Calculated properties

(1 1 0)-oriented cubic lanthanum oxyfluoride surface (No. 216), 8.2 Å slab; SevenNet-0+D3(BJ) (machine-learned potential); surface energy 0.9 J/m^2
S2SnTe2Ti (No. 156), V_Te[0] (next to 3 Sn), pure-element reservoirs, 24-atom supercell; r²SCAN+D3(BJ); formation energy 0.6 eV
CHfN2Nb2 (No. 164), Zr_Nb, 25% Zr-doped; revPBE; density of states within about 0.4 eV of the Fermi energy 0.321 states/eV per atom
HgS2Zn (No. 156), Li_Hg, 1/9 substitution; PBEsol; cell length a 3.908 angstrom; c-axis lattice parameter 6.582 angstrom; avg. dopant–NN distance (4 neighbors) 2.367 angstrom; volume change per atom -1.925 %
Al2C4Ta3Ti3 (No. 156), Ge_Al (next to 6 Al and 6 Ta), 1/8 substitution; SCAN (remark: doubtful: it includes the strain energy of another functional's geometry); substitutional energy 0.4 eV
InSb (indium(III) antimonide) (No. 36), Ti_In, 25% Ti doping, +3.6% biaxial strain in the (11-20) plane; PBE (remark: doubtful); cell length a 4.477 angstrom
Al12NbTa2Ti (No. 47), Al_Ta[0], pure-element reservoirs, 32-atom supercell; SCAN (remark: doubtful: it includes the strain energy of another functional's geometry); formation energy 2.2 eV
(1 0 0)-oriented CdS3Zn2 surface (No. 36), 5.9 Å slab; r²SCAN; conduction band minimum below the vacuum level 3.5 eV